crystal; symmetry; theory; computed smallest valence-to-conduction band separation at the same k-point [eV]; computed band gap in the presence of spin-orbit coupling [eV]; computed lowest direct bandgap including spin-orbit interaction [eV]
KCuHfSe₂S; Cmcm, #63; HSE06 hybrid DFT; 1.37; 1.30; 1.35
Cs₂Pb₂Te₂Se; C2/m, #12; HSE06 hybrid DFT; 1.49; 0.76; 1.14